| Formula | Symmetry | System | Method | N(E) within ~0.2 eV of E$_F$ [states/eV per atom] |
|---|---|---|---|---|
| SnGe (11$\bar{2}$0) surface | P6$_3$/mmc, #194 | 8.2 Å film | PBE | 0.584 |